DFT results

rev-vdW-DF2 gives Sc(C2H4)Cl2 on the Al/Sc-terminated (111) surface of Al3Sc a nearest surface Al distance from adsorbate Sc of 2.80 Å, a shortest bond from adsorbate Sc to surface Sc of 3.54 Å, a nearest surface Al distance from adsorbate C of 2.14 Å, a nearest surface Sc distance from adsorbate C of 2.31 Å, a nearest surface Sc distance from adsorbate H of 2.25 Å and a nearest surface Sc distance from adsorbate Cl of 2.64 Å.